| crystal | space group | system | method | remark | result |
|---|---|---|---|---|---|
| Sr4MgTe5 | I4/mmm | - | OFR2 | - | theoretical bandgap 1.76 eV |
| Ti2InAl | P4/mmm | (100) in-plane biaxial strain of +1.6%, no out-of-plane cell relaxation | vdW-DF3-opt2 | - | D(E) averaged from about 0.2 eV below to about 0.2 eV above EF 0.846 states/eV per atom; Fermi-surface average of vF 3.073 10⁵ m/s |
| As5P | - | sheet, +0.75% biaxial strain in its plane | HSE06 hybrid DFT | doubtful | ionization potential 4.43 eV |
| Mg7Zn | P-6m2 | - | DFT (PBEsol) | - | a-axis lattice constant 6.226 Å; unit-cell edge length c 5.025 Å; theoretical density 2.318 g/cc; average nearest-neighbor distance ⟨dNN⟩ 3.068 Å; minimum first-shell coordination distance d_min of Mg 3.044 Å; longest Mg–neighbour distance in the first coordination sphere 3.182 Å |